Relaxed structures from a DFT study of the aqueous equilibrium [Ti(H2O)6]³⁺ + SO4²⁻ ⇌ [Ti(SO4)(H2O)5]⁺ + H2O; ligand, in any protonation state: sulfate

They can include metastable forms and fragments. Learned potentials proposed many of the starting structures.

A dissolved species (10 H, 9 O, 1 S and 1 Ti atoms, charge +1, doublet), relaxed in B3LYP-D4 in a continuum of water:
21
pbc="F F F"
Ti 0.286 0.295 -0.244
O 0.673 -1.419 0.476
S -0.091 -2.482 1.344
O -1.293 -2.823 0.564
O 0.811 -3.601 1.531
O -0.427 -1.786 2.597
O 2.048 1.296 0.168
O -1.582 -0.546 -0.854
O 1.007 0.022 -2.165
O -0.433 0.77 1.714
O -0.601 2.133 -0.764
H -2.386 -0.05 -0.625
H -1.295 1.215 1.768
H 2.78 1.423 -0.459
H -1.564 2.22 -0.864
H 0.443 -0.135 -2.94
H 1.883 0.299 -2.482
H -0.511 -0.057 2.257
H -1.689 -1.447 -0.449
H 2.133 1.969 0.864
H -0.193 2.704 -1.437

A dissolved species (12 H, 10 O, 1 S and 1 Ti atoms, charge +1, doublet), relaxed in B3LYP-D4 in a continuum of water:
24
pbc="F F F"
Ti -0.07 -0.108 -0.303
O -0.726 0.543 1.461
S -0.096 1.25 2.683
O -1.178 1.618 3.583
O 0.841 0.279 3.286
O 0.627 2.425 2.15
O -0.724 -2.085 -0.456
O -2.233 0.304 -0.49
O 0.913 1.766 -0.401
O 1.621 -0.703 -1.584
O -0.526 0.411 -2.389
O 1.458 -0.902 1.005
H -0.14 -2.849 -0.324
H -1.426 -2.355 -1.071
H -2.624 0.462 0.385
H -2.804 -0.345 -0.935
H 0.906 2.205 0.495
H 0.569 2.41 -1.041
H 1.512 -1.549 -2.05
H 2.461 -0.773 -1.1
H -1.427 0.349 -2.743
H 0.077 0.144 -3.1
H 1.364 -0.637 1.959
H 1.622 -1.858 0.982

A dissolved species (10 H, 9 O, 1 S and 1 Ti atoms, charge +1, doublet), relaxed in B3LYP-D4 in a continuum of water:
21
pbc="F F F"
Ti 0.422 -0.547 -0.632
O -0.85 -1.281 0.873
S -1.115 -0.859 2.281
O 0.128 -0.5 2.95
O -1.961 -1.783 2.985
O -1.983 0.465 2.137
O -1.259 -0.601 -1.894
O 1.214 -2.119 -1.083
O -0.533 1.451 0.039
O 1.803 0.034 0.854
O 1.405 0.658 -2.057
H -1.108 1.857 -0.633
H 2.134 -2.35 -1.284
H 1.997 1.379 -1.785
H 1.448 -0.043 1.77
H -1.367 0.007 -2.645
H 0.1 2.144 0.298
H 2.282 0.877 0.795
H 0.957 0.954 -2.867
H -2.146 -0.785 -1.544
H -1.569 1.042 1.44

A dissolved species (8 H, 8 O, 1 S and 1 Ti atoms, charge +1, doublet), relaxed in B3LYP-D4 in a continuum of water:
18
pbc="F F F"
Ti 0.009 -0.101 0.009
O 0.903 1.7 0.261
S -0.324 2.56 -0.11
O -1.303 1.395 -0.376
O -0.759 3.352 1.021
O -0.077 3.312 -1.322
O 1.436 -1.363 0.847
O -0.88 -0.202 1.885
O 0.914 -0.12 -1.865
O -1.045 -1.747 -0.713
H 2.258 -1.039 1.253
H 1.233 -2.225 1.248
H -1.795 0.083 2.047
H -0.658 -0.884 2.541
H 1.731 0.374 -2.047
H 0.885 -0.885 -2.464
H -1.907 -1.662 -1.153
H -0.619 -2.548 -1.063

A dissolved species with 12 outer waters (34 H, 21 O, 1 S and 1 Ti atoms, charge +1, doublet), relaxed in B3LYP-D4 in a continuum of water:
57
pbc="F F F"
Ti 0.306 -0.987 0.502
O 0.041 -2.764 1.29
S -1.033 -3.364 2.224
O -2.336 -3.122 1.56
O -0.742 -4.778 2.386
O -0.947 -2.608 3.491
O 2.066 -0.441 1.48
O -1.578 -1.441 -0.466
O 1.451 -1.63 -1.084
O -0.667 -0.17 2.178
O 0.115 0.861 -0.331
H -2.156 -0.648 -0.627
H -1.543 0.296 2.035
H 2.888 -0.491 0.929
H -0.161 1.649 0.207
H 1.211 -1.432 -2.046
H 2.424 -1.487 -0.988
H -0.799 -0.824 2.899
H -2.082 -2.053 0.122
H 2.025 0.472 1.902
H 0.535 1.166 -1.195
O 1.218 1.557 -2.585
H 0.944 2.422 -2.976
H 2.192 1.6 -2.451
O -0.62 2.819 1.357
H -1.477 2.511 1.706
H -0.762 3.735 1.071
O -3.078 0.74 -0.981
H -3.929 0.606 -1.428
H -2.596 1.382 -1.527
O 3.95 1.466 -2.046
H 4.497 1.379 -2.844
H 4.284 2.265 -1.605
O 0.817 -1.003 -3.543
H 0.826 -0.034 -3.374
H -0.129 -1.284 -3.552
O -4.124 -1.265 2.661
H -5 -1.497 2.318
H -3.517 -1.943 2.288
O -1.676 -2.111 -3.212
H -1.685 -1.971 -2.24
H -2.478 -1.673 -3.534
O 1.772 1.943 2.585
H 2.468 2.59 2.395
H 0.951 2.324 2.201
O -2.97 1.06 1.787
H -3.088 1.027 0.813
H -3.506 0.3 2.127
O 0.449 3.95 -3.682
H -0.076 4.498 -3.077
H -0.118 3.838 -4.462
O 1.806 -1.884 4.038
H 1.986 -1.441 3.188
H 0.875 -2.17 3.955
O 3.93 -0.763 -0.44
H 4.787 -1.212 -0.391
H 4.057 0.035 -1.009

A dissolved species with 12 outer waters (34 H, 21 O, 1 S and 1 Ti atoms, charge +1, doublet), relaxed in B3LYP-D4 in a continuum of water:
57
pbc="F F F"
Ti 0.56 -0.178 0.319
O 0.43 -2.055 0.736
S -0.713 -3.04 1.102
O -1.606 -3.082 -0.073
O -0.103 -4.321 1.403
O -1.403 -2.438 2.263
O 2.475 0.208 0.994
O -1.369 -0.389 -0.637
O 1.416 -0.37 -1.565
O -0.396 0.117 2.252
O 0.239 1.861 0.077
H -2.18 0.037 -0.242
H -1.027 0.882 2.235
H 3.069 0.603 0.325
H -0.61 2.205 0.463
H 0.781 -0.137 -2.308
H 2.23 0.189 -1.694
H -0.924 -0.697 2.434
H -1.601 -1.343 -0.706
H 2.659 0.698 1.866
H 0.402 2.26 -0.831
O -4.028 -1.549 2.051
H -4.325 -1.348 2.951
H -3.117 -1.908 2.155
O -1.898 2.269 1.602
H -2.693 1.816 1.225
H -2.206 3.043 2.096
O 0.881 2.69 -2.337
H 0.608 3.562 -2.66
H 0.417 2.032 -2.898
O -3.614 0.572 0.46
H -4.367 0.717 -0.132
H -3.861 -0.184 1.062
O -1.118 -1.882 -4.574
H -0.906 -2.561 -3.879
H -0.574 -2.122 -5.339
O 2.934 1.563 3.16
H 2.514 2.394 2.833
H 2.298 1.191 3.818
O -0.485 0.378 -3.226
H -0.697 -0.388 -3.823
H -1.077 0.255 -2.456
O 3.313 1.478 -1.489
H 4.084 1.541 -2.073
H 2.662 2.128 -1.827
O -0.505 -3.69 -2.623
H 0.452 -3.534 -2.44
H -0.943 -3.508 -1.767
O 1.637 3.64 1.889
H 2.24 4.222 1.402
H 1.239 3.06 1.208
O 2.128 -3.069 -2.017
H 1.965 -2.115 -1.854
H 2.724 -3.094 -2.78
O 1.021 0.31 4.683
H 0.457 0.235 3.883
H 0.508 0.851 5.303
